First-principles data

compound & space group & functional & unscreened Drude ħω_p [eV] & unscreened plasma energy (minimum over polarisation directions) [eV] & lowest bulk plasmon energy [eV] & solar energy absorption of an opaque layer [%] & visible light transmission (VLT) through a 10 nm film [%] & hyperbolic spectral bandwidth Δ(ħω) [eV] \\
\hline
HfZrSbP & No. 164 & r²SCAN & 2.53 & 2.25 & 18.43 & 48 & 29 & 0.00 \\